First-principles data

F-covered Nb(110) (3.3 F atoms per nm² on the terrace), etch step *NbF + *F → NbF2(g) (the Nb is an adatom, and takes F from the terrace), periodic surface cell, 1.23 nm² in area by r2SCAN+rVV10 => Nb-F distance at the transition state (a bond that the reaction forms) 2.60 Å, lower bound on the transition state's imaginary frequency 122 cm-1